Formula  Space group  System  Theory  Remark  Result
SbVS4  #187  Pb atom occupying a Sb lattice site (Pb_Sb), 1/4 substitution  vdW-DF-cx  doubtful  net spin moment of the cell 1.786 μB
ZnCr2O4  #141  neutral vacancy on the Zn sublattice (V_Zn), 28-atom supercell  r2SCAN+rVV10  -  net spin moment of the cell 0.000 μB; largest spin moment on one atom 2.333 μB
ordered In0.5Al0.5As0.25Sb0.75  #25  Ti atom occupying an In lattice site (Ti_In) (next to 4 Sb), 12.5% Ti substitution  r²SCAN  -  net spin moment of the cell 0.998 μB; largest spin moment on one atom 0.939 μB
In5GaPAs5  #156  neutral antisite As on the In sublattice (As_In) (site 5 of 5), 36-atom supercell  LDA  -  net spin moment of the cell 0.090 μB; largest spin moment on one atom 0.021 μB
ordered Li0.5Na0.5Cl0.5Br0.5  #160  Te atom occupying a Br lattice site (Te_Br), -1.5% biaxial strain in the (0001) plane, 1/7 doping  GGA-PBE  -  net spin moment of the cell 1 μB; largest spin moment on one atom 0.403 μB
WTe2  -  neutral vacancy on the W sublattice (V_W) in a sheet, 36-atom supercell  GGA-PBE  -  net spin moment of the cell 2 μB; largest spin moment on one atom 0.108 μB
MgCoO2  Pc  neutral Mg interstitial, 32-atom cell  r²SCAN  -  net spin moment of the cell 0.000 μB; largest spin moment on one atom 2.354 μB
CaZrS3  #62  P atom occupying a S lattice site (P_S) (next to 2 Zr), 1/24 substitution  LDA  doubtful: the moment doesn't fit the electron count, so bands are partly filled on this k-mesh  net spin moment of the cell 0.778 μB; largest spin moment on one atom 0.411 μB
ordered Al0.75Ga0.25N  #221  neutral vacancy on the N sublattice (V_N) (next to 6 Al), 32-atom supercell  LDA  doubtful  net spin moment of the cell 0.015 μB; largest spin moment on one atom 0.000 μB
antiperovskite Sr3PbO  -  neutral vacancy on the Pb sublattice (V_Pb), 40-atom supercell  PBE0  -  net spin moment of the cell 2 μB; largest spin moment on one atom 0.024 μB
scheelite SrWO4  #88  vanadium atom occupying a W lattice site, 1/4 substitution  r²SCAN  -  net spin moment of the cell 0.999 μB; largest spin moment on one atom 0.222 μB
W2MoS6  -  neutral vacancy on the W sublattice (V_W) (site 1 of 2) in a sheet, 27-atom supercell  GGA-PBE  doubtful: the moment doesn't fit the electron count, so bands are partly filled on this k-mesh  net spin moment of the cell 1.778 μB; largest spin moment on one atom 0.199 μB